crystal; space group; case; functional; remark; result
monoclinic hafnia; P21/c, monoclinic; S-H pair (S_O–H_i), charge 0, spin 1/2, on the O site with 3 Hf at a mean 2.08 Å, about C1 symmetry, nucleus: O with 3 Hf at 2.08 to 2.12 Å, 4.16 Å from the atom with the most spin; HSE06 hybrid DFT; this charge is never the stable one; "isotropic ¹⁷O hyperfine coupling a -14.8 MHz; axial ¹⁷O hyperfine coupling b (A∥ = a + 2b) -4.40 MHz; quadrupole coupling eQVzz/h of ¹⁷O -1.32 MHz; field-gradient asymmetry η 0.74; net spin on the atom (in its Voronoi cell) 0.029 electrons; net s spin on the atom (in its PAW sphere) 0.002 electrons"
ordered Hf0.5Zr0.5O2; Pc, monoclinic; C-Mg pair (CO–MgHf), polar orthorhombic phase, Hf and Zr in alternate (001) planes, charge +1, spin 1/2, on the O site with 2 Hf and 1 Zr at a mean 2.11 Å, about C1 symmetry, nucleus: O with 1 C at 1.41 Å, 2 Zr at 2.17 to 2.34 Å and 1 Mg at 2.31 Å, 1.41 Å from the atom with the most spin; r²SCAN on HSE06 geometries; "this charge is never the stable one; in a test radical the isotropic part was over 25% off the all-electron value"; "isotropic ¹⁷O hyperfine coupling a -19.9 MHz; axial ¹⁷O hyperfine coupling b (A∥ = a + 2b) -13.1 MHz"
alpha-aluminum oxide; -; Be dopant on an Al site (BeAl), charge +1, spin 1, about C1 symmetry, nucleus: O with 4 Al at 1.87 to 2.03 Å, 2.48 Å from the atom with the most spin; HSE06 hybrid DFT; -; "isotropic ¹⁷O hyperfine coupling a -8.77 MHz; axial ¹⁷O hyperfine coupling b (A∥ = a + 2b) -10.6 MHz; quadrupole coupling eQVzz/h of ¹⁷O -0.95 MHz; field-gradient asymmetry η 0.84; net spin on the atom (in its Voronoi cell) 0.120 electrons; net s spin on the atom (in its PAW sphere) 0.003 electrons"
baddeleyite (zirconium dioxide); -; Bi dopant on a Zr site (BiZr), charge 0, spin 1/2, about C1 symmetry, nucleus: O with 3 Zr at 2.13 to 2.26 Å and 1 Bi at 2.35 Å, 2.35 Å from the atom with the most spin; DD-PBE0 on HSE06 geometries; this charge is never the stable one; "isotropic ¹⁷O hyperfine coupling a -26.2 MHz; axial ¹⁷O hyperfine coupling b (A∥ = a + 2b) -9.74 MHz; quadrupole coupling eQVzz/h of ¹⁷O -2.04 MHz; net spin on the atom (in its Voronoi cell) 0.062 electrons"
zircon-type ZrSiO4; -; N-N pair (NO–NO), charge -1, spin 1/2, about C1 symmetry, nucleus: O with 1 Si at 1.62 Å and 2 Zr at 2.21 to 2.24 Å, 2.87 Å from the atom with the most spin; DD-PBE0 on HSE06 geometries; this charge is never the stable one; "isotropic ¹⁷O hyperfine coupling a -8.11 MHz; axial ¹⁷O hyperfine coupling b (A∥ = a + 2b) -2.70 MHz; net spin on the atom (in its Voronoi cell) 0.015 electrons"